| Formula | Symmetry | Theory | Result |
|---|---|---|---|
| Mn3Al4Si2 | C2, #5 | DFT-r2SCAN | average volume of manganese atoms by Bader partitioning 16.2 Å^3; average volume of aluminum atoms by Bader partitioning 8.2 Å^3; average volume of silicon atoms by Bader partitioning 17.5 Å^3 |
| Ga4SnTe7 | Pmn21 | r2SCAN+rVV10 | average volume of gallium atoms by Bader partitioning 17.8 Å^3; average volume of tin atoms by Bader partitioning 36.0 Å^3; average volume of tellurium atoms by Bader partitioning 41.4 Å^3 |
| SrY2Ru | P4/mmm | DFT-r2SCAN | average volume of strontium atoms by Bader partitioning 28.8 Å^3; average volume of yttrium atoms by Bader partitioning 29.1 Å^3; average volume of ruthenium atoms by Bader partitioning 34.1 Å^3 |
| LiPd3Ga | Cmcm, #63 | DFT-r2SCAN | average volume of lithium atoms by Bader partitioning 2.9 Å^3; average volume of palladium atoms by Bader partitioning 17.9 Å^3; average volume of gallium atoms by Bader partitioning 12.1 Å^3 |